Calculations on a neutral Se-site vacancy in Cs2Hg3Se4 in Ibam, no. 72 (at the Se-rich extreme) with r2SCAN+rVV10 yield a formation energy E_f of 1.4 eV.

Calculations on alpha-Al2O3(0001) surface in R-3c, no. 167 with r²SCAN (remark: about 0.6 eV more on a face of like energy) yield an electron affinity χ from a semilocal functional of -0.52 eV and a semilocal ionization energy of 6.67 eV. As measured, Al2O3 (amorphous) has an electron affinity of 3 eV.

Calculations on the (001) surface of PrRuSi in P4/nmm with RPA, on RPBE's structures yield a ΔE_ads of CO at the RPA level of -0.58 eV.

Calculations on 2H-CdI2 in P-3m1 with r2SCAN+rVV10 yield a ρ of 5.65 g/cm³, an energy relative to competing phases of -80 meV atom⁻¹ and an atomization energy per atom of 2.12 eV atom⁻¹. As measured, it has a density of 5.67 g/cm³ (α (C6)) and a cohesive energy of 126 kcal/mol (CdI2 type).

Calculations on the (001) surface of TeSe2O6 in P21/c with HSE06, as a correction to r2SCAN+rVV10 (remark: the crystal distorts in a learned potential) yield a HSE06 ionisation potential (IP) of 6.33 eV and an EA (HSE06, most stable surface) of 3.58 eV.

Calculations on CuGa2Pd6 in P4_2/mnm, no. 136 with r²SCAN yield a formation energy of -0.5 eV atom⁻¹.

With r²SCAN, we obtain for Cu2GeS2Se2Zn in Pmn2_1, no. 31 (remark: no self-trapped carrier was found) a self-trapping energy of the hole polaron of 0.00 eV.

Calculations on Al3Cu2 in P-3m1, no. 164 with r²SCAN yield an average energy of a set of vacancies of 0.36 eV.

Calculations on K2MgCl4 in I4/mmm with r²SCAN yield an average volume per atom of 27 A^3/atom.

Calculations on Tb2FeCo2 in Immm with r²SCAN yield an average energy of a set of vacancies of 1.67 eV.

With r2SCAN+rVV10, we obtain for TlCuHfS3 in Cmcm a formation energy of -1.2 eV atom⁻¹.

Calculations on N6WZr3 in Ia-3, no. 206 with the study of doping limits (r2SCAN, against HSE06's band edges) yield an n-type dopability limit below the conduction-band minimum (CBM) of 0.87 eV.

With r²SCAN, we obtain for LaNbSi3 in P6_3/mmc, no. 194 an average volume per atom of 20 A^3/atom.

Calculations on AlLiSe2 in Pna2_1, no. 33 with r²SCAN yield a ρ of 3.42 g/cm³, an energy relative to competing phases of -101 meV atom⁻¹ and an atomization energy per atom of 3.82 eV atom⁻¹.

Calculations on Cd3Li in P6_3/mmc, no. 194 with r²SCAN yield a shear modulus G of 27 GPa and a modulus of elasticity in tension of 68 GPa.

Calculations on ordered AgIn0.5Ga0.5S2 in I-4, no. 82 with HSE06 yield a magnetic moment of 0.0 Bohr magnetons per atom.

With r2SCAN+rVV10, we obtain for LaLuO2 in R-3m, no. 166 a bulk modulus of 137 GPa.

Calculations on SrTe2Tl2 in R-3m, no. 166 with optB86b-vdW yield a formation energy of -0.9 eV atom⁻¹.

Calculations on O32TeZr15 in P1, no. 1 with r²SCAN yield a shear modulus G of 88 GPa and a modulus of elasticity in tension of 230 GPa.

Calculations on AsHgNaO4 in Cmcm, no. 63 with HSE06 yield a calculated smallest direct gap of 3.00 eV.

Calculations on As3La4Se in I4/mmm, no. 139 with r2SCAN+rVV10 yield a calculated bandgap energy of 0.0 eV.

Calculations on wurtz-stannite Ag2CdGeS4 with r2SCAN+rVV10 yield a bulk modulus of 62 GPa.

With band alignment in G0W0 (on r2SCAN's bands), we obtain for O3Tl2Zr(100) surface in P2_1/m, no. 11 (remark: about 0.3 eV less on a face of like energy) a ΔE_c relative to GaAs (G0W0, most stable surface) of 0.95 eV.

Calculations on Ba3O7Sr4 in Immm, no. 71 with r²SCAN yield a bulk modulus of 82 GPa.